Simulation summary

Crystal & System & Functional & min. Wiberg BO for Ce–O(carboxyl) & Highest WBI among the bonds from Ce to the ligand's carboxyl O atoms & Smallest Wiberg bond order among the Ce–OH2 bonds & Highest WBI among the Ce–H2O bonds \\
\hline
[Ce(C₂H₃O₂)₂(H₂O)₆]⁺(aq) & capped square antiprismatic, doublet, ligand bound by 3 carboxyl O; ligand, in any protonation state: acetate & ωB97M-V/SMD//B3LYP-D4 with no outer waters & 0.30 & 0.37 & 0.26 & 0.29 \\
[Ce(C₂O₄)(H₂O)₆]⁺(aq) & dodecahedral, doublet, ligand bound by 2 carboxyl O; ligand, in any protonation state: oxalate & ωB97M-V/SMD//B3LYP-D4 with no outer waters & 0.42 & 0.46 & 0.28 & 0.30 \\